ordered Na0.5Li0.5InSe2 (C222_1, #20) was studied in PET-OMat-S (machine-learned potential), where its E_f equals -0.82 eV per atom. LiScN2F2 (P21/c) was studied in DFT (PBE), where its E_f equals -2.05 eV per atom. ordered W0.75Mo0.25Se2 (P6_3/mmc, #194) was studied in DFT (PBEsol) (remark: doubtful: it includes the strain energy of another functional's geometry), where its E_f equals -0.63 eV per atom. Ag6InBi (Pmm2, #25) was studied in DFT (PBE), where its E_f equals 0.00 eV per atom. ordered Mg0.4Cd0.2Zn0.4S (Imm2, #44) was studied in DFT (PBEsol), where its E_f equals -1.02 eV per atom. Within DFT (PBEsol), MnRu3 (P4/mmm, #123) (remark: doubtful) is found to have an E_f of 0.11 eV per atom. Measurements on OsSi (P213) find a formation enthalpy of -65.2 kJ/mol (298 K). FeSi-type OsSi was studied in DFT (PBE), where its E_f equals -0.33 eV per atom. Within DFT (PBEsol), MnFeGe4 (I422, #97) is found to have an E_f of -0.15 eV per atom. Within DFT (PBE), ordered Hf0.5Zr0.5CrN2 (Pmm2, #25) (remark: doubtful: it includes the strain energy of another functional's geometry) is found to have an E_f of -0.90 eV per atom. Within DFT-LDA, Zn4GeSi3As8 (P-4) is found to have an E_f of -0.16 eV per atom. InGaBi2 (R-3m) was studied in PET-MAD-S 1.6 (machine-learned potential), where its E_f equals 0.10 eV per atom. Sn2C (P-3m1, #164) was studied in r2SCAN meta-GGA (remark: doubtful: it includes the strain energy of another functional's geometry), where its E_f equals 0.97 eV per atom.